## Mn3N4 (space group P-3m1)
r2SCAN+rVV10 results
remark: the magnetic order is undecided
magnetic moment: 0.44 μB per atom

## FeO4Zr (space group P1)
r2SCAN+U results
magnetic moment: 0.03 μB per atom

## Al3Mn2Zn (space group Pmma)
r2SCAN meta-GGA results
magnetic moment: 0.99 μB per atom

## CuO3Y (space group R-3c)
r2SCAN+U results
magnetic moment: 0.00 μB per atom

## Li3Fe2O5 (space group Cm)
r2SCAN+U results
magnetic moment: 0.00 μB per atom

## Cu2RuS3 (space group Pca21)
r2SCAN+rVV10 results
magnetic moment: 0.00 μB per atom

## MgN4Ta2 (space group Cmcm)
r2SCAN meta-GGA results
magnetic moment: 0.00 μB per atom

## Fe2GeSi (space group P21)
r2SCAN meta-GGA results
magnetic moment: 0.00 μB per atom
lab value: FeSi0.5Ge0.5 (alloy, P213): saturation moment per atom = 0.1 μB (polycrystal, spontaneous moment)